{"compound": "monoclinic ZrO₂", "space_group": "P2₁/c", "system": "H in an interstitial position, charge +1", "method": "r²SCAN", "remark": "such values missed their lab check, which had only other elements", "initial-state chemical shift of the zirconium 3d binding energy for one atom 2.4 Å from the centre of the defect, referenced to the perfect lattice [eV]": 0.29, "initial-state chemical shift of the zirconium 3d binding energy for one atom 2.6 Å from the centre of the defect, referenced to the perfect lattice [eV]": 0.28, "initial-state chemical shift of the zirconium 3d binding energy for one atom 2.7 Å from the centre of the defect, referenced to the perfect lattice [eV]": 0.35, "initial-state chemical shift of the zirconium 3d binding energy for one atom 2.9 Å from the centre of the defect, referenced to the perfect lattice [eV]": 0.17, "initial-state Zr 3d BE shift vs. the perfect crystal (avg. of 2 atoms, 3.0 Å from defect center) [eV]": 0.14}